{"formula": "clean NiSi(010) (Pnma setting, b the shortest axis)", "case": "surface Ni atom (bonded to 5 Si, and to Al of the adsorbate; 0.1 Å below the adsorbate-free surface's top heavy atom) beside reacted AlMe2Cl (split into CH3AlCl (on Ni and Si) and CH3 (on Si)), 0.89 nm⁻² coverage", "xc": "PBEsol ΔSCF on r2SCAN+rVV10 geometries", "remark": "its lab check passed, but had no case like this; the thin slab distorts; the surface is metastable, as it has a lower form; other products may be lower", "core-level Ni 2p3/2 binding-energy shift (relative to the substrate's own line) [eV]": -0.43}
{"formula": "reaction Ti(CH3)2Cp2(g) + 3 Al(C2H5)3(g) → Al3Ti(s) + 12/5 CpH(g) + 9 C2H4(g) + 53/10 H2(g)", "xc": "ωB97M-V with measured sublimation enthalpies and rev-vdW-DF2's formation energy of the solid", "remark": "this method missed its lab check", "reaction enthalpy at 298 K [eV]": 8.37}
{"formula": "gas-phase dissociative ionization e⁻ + SiMe2(nPr) → SiMe(nPr)⁺ + CH3 + 2 e⁻", "xc": "PBE0-D3(BJ)//ωB97X-D3(BJ)", "remark": "not checked against measurements", "thermochemical threshold energy at 0 K [eV]": 10.04}
{"formula": "reaction Ru(hfac)* → Ru* + hfac* on Ru(0001)", "case": "hfac: hexafluoroacetylacetonate", "xc": "optB88-vdW//rev-vdW-DF2", "remark": "this method puts whole depositions too far uphill", "reaction energy (each species adsorbed separately) [eV]": -0.12}
{"formula": "α-cristobalite SiO2(101) with 4.9 single Si-OH groups per nm²", "case": "etch step (*NH)2(*O)SiF + HF(g) + H2O(g) → (*NH)(*O)SiF2···*NH2 + H2O(g) (HF adding across the Si-N back bond, with H2O as the proton's relay; NH in place of two of the site's O neighbours), 1.63 nm² surface cell", "xc": "RPBE//r2SCAN+rVV10", "remark": "not checked against measurements; a better way to the gas may need less", "desorption energy of the gaseous product [eV]": 0.22}
{"formula": "gamma-indium monoselenide", "case": "Ta in an interstitial position", "xc": "r2SCAN+rVV10 with HSE06 band edges", "remark": "a lower state may be missing; a charge may not be stable", "highest stable charge [e]": 3}
{"formula": "polar orthorhombic (Pca21) Hf0.5Zr0.5O2 with Sc on 6.25% of the cation sites and Ta on 6.25% of the cation sites", "case": "σ = 0, Hf14Zr14Sc2Ta2O64 SQS (one configuration), monodomain, direction 1 = longest axis, direction 3 = +P defined from the fluorite structure", "xc": "DFT-PBEsol", "remark": "not checked against measurements", "piezoelectric constant d33 [pm/V]": -2.1, "piezoelectric constant d31 [pm/V]": -3.0, "piezoelectric constant d32 [pm/V]": -2.3, "piezoelectric constant d15 [pm/V]": -3.2, "piezoelectric constant d24 [pm/V]": 8.5, "piezoelectric constant d33,f of a clamped film (along c) [pm/V]": -3.81}
{"formula": "the aqueous reaction HCl + GeCl3(OGeH3) → GeCl4 + GeH3(OH)", "case": "undissociated molecules at 1 mol/L in pure water, no explicit solvent", "xc": "PBE0-D3(BJ)/SMD//B3LYP-D4", "remark": "checked against only a few measurements", "Gibbs energy of reaction at 25 °C [kJ/mol]": -17.4}
{"formula": "gaseous CF4", "case": "name: carbon tetrafluoride", "xc": "binary-encounter-Bethe (BEB) theory on Hartree-Fock orbitals with an ωB97M-V threshold", "remark": "not checked against measurements; its ionization threshold is unsure", "total electron-impact ionization cross section at 20 eV [Å²]": 0.311, "total electron-impact ionization cross section at 30 eV [Å²]": 1.73, "total electron-impact ionization cross section at 50 eV [Å²]": 3.70, "total electron-impact ionization cross section at 70 eV [Å²]": 4.68, "total electron-impact ionization cross section at 100 eV [Å²]": 5.25, "total electron-impact ionization cross section at 200 eV [Å²]": 5.08}
{"formula": "gaseous TiS", "case": "name: titanium monosulfide", "xc": "PBE0-D3(BJ)//ωB97X-D3(BJ)", "remark": "the singlet is spin-contaminated, so the true gap is probably about twice this", "electronic energy of the singlet relative to the triplet [eV]": 0.47}
{"formula": "the gas-phase dissociative ionization e⁻ + SiCl3I → SiCl3⁺ + I + 2 e⁻", "xc": "PBE0-D3(BJ)//ωB97X-D3(BJ)", "remark": "not checked against measurements", "thermochemical threshold energy at 0 K [eV]": 11.00}
{"formula": "4H-silicon carbide", "case": "F-for-C substitution next to the Si vacancy, 4H polytype, charge +1, spin 1, on the hexagonal site of Si and the quasi-cubic site of C, about Cs symmetry, nucleus: F with 2 Si at 1.88 Å, part of the defect, 3.27 Å from the atom with the most spin", "xc": "DD-PBE0 on HSE06 geometries", "net spin on the atom (in its Voronoi cell) [electrons]": 0.004}